NiCu2MnTe4 [P-42m] by DFT (PBEsol) -> total magnetic moment per atom 0.00 Bohr magnetons per atom
Zn5Hf3 [Pmmm] by DFT (LDA) -> D(E) averaged from about 0.2 eV below to about 0.2 eV above EF 0.622 states/eV per atom
LaAlF6 [Fm-3m], -1% uniaxial strain along [110] by hybrid DFT (HSE06) -> atomic volume 17.7 A^3/atom
Ga2SbAs [P1], ordered, space group Cm, 58% unlike pairs by DFT (PBEsol) -> energy relative to the P3m1 ordering -5.763 meV per atom
SrSiNbVO8 [P3] by hybrid DFT (HSE06) -> me* 3.95 m₀
Sb2O3 [Pmmn] by optB88-vdW -> calculated band-gap energy 0.76 eV [lab value: Sb2O3 (senarmontite, Fd-3m): band gap 4.2 eV]
RuNiCu [Imm2], at 10 GPa by PET-MAD-S 1.6 (machine-learned potential) -> atomic volume 11.4 A^3/atom
GaAgSTe [Ima2], at 4.5 GPa by hybrid DFT (HSE06) (remark: doubtful: two programs disagree under PBEsol) -> atomic volume 22.0 A^3/atom
ScTe3 [Cmcm] by OFR2 -> D(E) averaged from about 0.2 eV below to about 0.2 eV above EF 0.288 states/eV per atom
FeCoNi2 [Pmmm] by SevenNet-l3i5 (machine-learned potential) -> ΔEf -0.08 eV atom⁻¹
Ni2PtGe4 [R-3m] by hybrid DFT (HSE06) -> D(E) averaged from about 0.2 eV below to about 0.2 eV above EF 0.255 states/eV per atom
ScI3 [P63/m] by PBEsol+U (remark: without LO-TO splitting) -> highest Γ-point phonon frequency 237 cm^-1